Calculated properties

rhombohedral CdSnS3 in R3m (uniaxially strained by -3% along [1-100]) was studied in PBE+D3, where its DOS near EF (about ±0.2 eV) equals 0.256 states/eV per atom. Within DFT (LDA), NbV2Si6 in C222 (at 2 GPa) is found to have a DOS near EF (about ±0.2 eV) of 0.489 states/eV per atom.